Compound	Case	Theory	Remark	Result	expt.
Mo(110) at a terrace loading of 0.9 F/nm²	etch step *MoOF2 + *F → MoOF3(g) (the Mo is an adatom, and takes F from the terrace), periodic surface cell, 1.12 nm² in area	RPBE//r2SCAN+rVV10	not checked against measurements	E_act 0.43 eV	-
polar Pca2₁ phase of ZrO₂ with 6.25 cat.% Te	at zero stress, one Zr₃₀Te₂O₆₄ SQS realization, spatially uniform switching, roles of polar and spacer layers exchanged	r²SCAN	not checked against measurements; the saddle didn't fully converge; another path to the same state is lower	energy barrier for polarization reversal 84.9 meV per formula unit	-
rutile SnO₂	-	DD-PBE0 on r2SCAN+rVV10 geometries	-	computed bandgap energy 3.30 eV	band gap = 3.7 eV (rutile, 0 K)
atomic Cl adsorbed on Al-terminated θ-CuAl2(001) precovered with 13.7 O per nm²	1.46 nm² cell	r2SCAN+rVV10//rev-vdW-DF2	the same calculation in rev-vdW-DF2 missed its lab check on clean surfaces; the surface itself rearranges; the layer rearranges into a lower form than its reference; the layer has a lower arrangement that the search missed; may include a further rebuilding of the surface	adsorption energy, with more negative values meaning stronger binding -4.57 eV; adsorption energy difference from the bare surface (positive if weaker) -0.66 eV	-